Calculations on Fm-3m NaCl(100) on R-3m CuCrO2(1-102) with r2SCAN+rVV10 with HSE06 band edges yield a hole barrier from NaCl into CuCrO₂ of -2.65 eV and an electron barrier from CuCrO₂ into NaCl of 0.777 eV.
Calculations on Ir deposited on ZrO₂ with r2SCAN with HSE06 band edges (remark: a learned potential made the glass; doubtful) yield a ΦBp of 3.11 eV.
With r2SCAN meta-GGA, we obtain for a (1 0 1)-oriented W₉Nb surface (space group P2/m, monoclinic) an E_surf of 3.74 J m-2.
Calculations on Pnnm Bi2O2S(021) on P63mc MgTe(10-10) with r2SCAN+rVV10 with HSE06 band edges yield a hole barrier from Bi₂O₂S into MgTe of -0.229 eV and an electron barrier from MgTe into Bi₂O₂S of -2.01 eV.
Calculations on a film of Sr₂Ta₂O₇ (010) (Cmcm) on BaSnO₃ (110) (Pm3̄m) with r2SCAN+rVV10 yield an ideal work of separation (W_sep) of 1.15 J m-2, a shortest distance across the interface of 2.36 Å and an interface dipole potential of -0.234 eV.
Calculations on a film of Pt₂B (0001) (P6₃/mmc) on AlSb (111)B (F4̄3m) with r2SCAN+rVV10 (remark: this method failed a lab check: work of separation) yield an ideal work of separation (W_sep) of 2.66 J m-2.
Calculations on a film of RuAl (110) (Pm3̄m) on AlN (112̄0) (P6₃mc), coincidence cell 2 with r2SCAN+rVV10 yield a shortest distance across the interface of 1.92 Å and an interface dipole potential of 0.550 eV.
Calculations on a film of MnTiO₃ (0001) (R3̄) on CdTe (111)B (F4̄3m) with r2SCAN+rVV10 yield an ideal work of separation (W_sep) of 0.766 J m-2, a shortest distance across the interface of 2.25 Å and an interface dipole potential of -0.0800 eV.